When C3 In6 S1 Te2 in Cm is calculated with r2SCAN+D3(BJ) (remark: doubtful: it includes the strain energy of another functional's geometry), the ΔH_mix relative to In2CTe (R3m) and In2CS (R3m) is 5.273 meV atom⁻¹.